Calculated properties

With GGA-PBEsol, we obtain for N_O in NiO (R-3m) (1 of 14 replaced) a net spin moment of the cell of 0.958 μB and a largest spin moment on one atom of 1.248 μB. Calculations on the (11-20) face of ClCs2PTi (P-6m2) (4.3 Å thin film) with GGA-PBEsol yield a largest spin moment on one atom of 1.278 μB. Calculations on the (010) face of Co3NiSi2 (P2_1/m) (7.3 Å thin film) with revPBE (remark: doubtful: it includes the strain energy of another functional's geometry) yield a surface energy of 2.2 J/m2. With GGA-PBEsol, we obtain for Fe_Co (site 1 of 2) in Co2Li (P6_3/mmc) (1 of 24 replaced) a lattice constant a of 4.672 Å, a lattice constant c of 7.555 Å, a mean distance from the doped site to its 6 nearest neighbours of 2.351 Å and a change in volume per atom of 0.185 %.